DFT results

Compound; System; Theory; Remark; Mean abs(C_Q) of ¹¹⁵In over 6 sites where the atom is In [MHz]; ¹¹⁵In quadrupole coupling e²qQ/h (C_Q), smallest magnitude among 6 sites occupied by In [MHz]; Maximum magnitude of the ¹¹⁵In quadrupolar coupling constant C_Q over 6 In sites [MHz]; Standard deviation (1σ) of the magnitude of the ¹¹⁵In quadrupolar coupling constant C_Q over 6 In sites [MHz]
low-density a-InGaZnO4 model with ρ = 5.24 g·cm⁻³; metal atom (of those within 4 Å) whose 1s level changes most at interstitial H (charge +1); HSE06 on r2SCAN geometries; "such values missed their lab check, which had only other elements; a learned potential made the glass; some sites include a lasting rearrangement of the glass"; 241; 157; 271; 42